Computed values

## a shorted capacitor of polar (Pca21) Hf0.5Zr0.5O2 (001) between Ti-ended TiC(111) electrodes, 8 cation planes thick, ordered alloy, rock-salt TiC strained to fit the film, abrupt single-domain model, polarization counted from cubic fluorite, polarized from bottom to top, with one O moved from the film's outermost layer into the electrode at the bottom interface, one per 79 Å², neutral cell, planes counted from the interface that the polarization points away from
r²SCAN+rVV10 results
remark: not checked against measurements; an electrode reconstructed; the defect may be spread over several sites; the film became distorted at an interface
shift of the local bands in cation layer 7 caused by the defect, measured from the Fermi energy: 0.03 eV
shift of the local bands in cation layer 8 caused by the defect, measured from the Fermi energy: 0.02 eV